Computed values

We ran DFT-PBEsol on orthorhombic MgCdSeTe (space group Pmn21, no. 31) (lattice fixed to that of HgMgSeTe) and found that its m_h* (harmonic average over directions) is 0.480 mₑ, its arithmetic mean of the Voigt and Reuss shear moduli is 14.31 GPa, its VRH-averaged elastic modulus E is 38.55 GPa, its VRH Poisson's ratio is 0.347 and its longitudinal wave velocity of the polycrystalline aggregate is 3.604 km s⁻¹.

When hexagonal Mo3WS4Te4 (space group P-6m2, no. 187) (+0.75% [11-20]/[1-100] shear strain) is calculated with r2SCAN+D3(BJ), the average nearest-neighbour interatomic distance is 2.563 Å, the shortest bond length from Mo to its first coordination sphere is 2.438 Å and the distance from Mo to its farthest first-shell neighbor is 2.692 Å.

We ran DFT-r2SCAN on tetragonal FeZrSi (space group P4/nmm, no. 129) and found that its electronic density of states near the Fermi level (within about 0.2 eV) is 0.450 states/eV per atom, its arithmetic mean of the Voigt and Reuss shear moduli is 90.59 GPa, its VRH-averaged elastic modulus E is 226.5 GPa, its elastic tensor component C11 is 269.7 GPa, its elastic tensor component C12 is 95.33 GPa and its elastic tensor component C13 is 94.28 GPa.

When rhombohedral HgPd4O8 (space group R-3m, no. 166) (lattice fixed to that of Pd4ZnO8) is calculated with PBEsol+DMFT, the largest lasting magnetic moment of any d shell in the paramagnetic regime is 0.561 μ_B, the instantaneous d-shell moment (maximum over sites) is 1.228 μ_B and the ratio of the quasiparticle effective mass to the band mass is 1.300.